DFT results

DFT-r2SCAN predicts that monoclinic Cu4 Dy4 K2 S9 (C2/m, No. 12) has a mean Bader charge on potassium atoms of 0.83 e, a mean Bader charge on dysprosium atoms of 1.93 e, a mean Bader charge on copper atoms of 0.45 e and a mean Bader charge on sulfur atoms of -1.24 e.